Simulation summary

Q: What does HSE06 give for BaSrGe (space group F-43m)?
A: The heat of formation is -0.54 eV per atom.

Task: estimate the r2SCAN result for YCu4Si2 (space group I4/mmm).
Answer: heat of formation -0.18 eV per atom

Task: estimate the PBEsol result for WRu2Si (space group P4/mmm).
Answer: heat of formation -0.40 eV per atom

Task: estimate the r2SCAN result for fergusonite lutetium orthoniobate.
Answer: heat of formation -3.43 eV per atom

Task: estimate the vdW-DF-cx result for LuCuGa (space group P6_3/mmc) (remark: doubtful: it includes the strain energy of another functional's geometry).
Answer: heat of formation -0.50 eV per atom

Task: estimate the TM result for TiMo5Ge2 (space group P-4m2).
Answer: heat of formation -0.37 eV per atom

Q: What does r2SCAN+D3(BJ) give for Zr3S2Se4 (space group P-3m1)?
A: The heat of formation is -1.68 eV per atom.

Q: What does r2SCAN give for ZnCdH2O2F2 (space group Pm)?
A: The heat of formation is -1.73 eV per atom.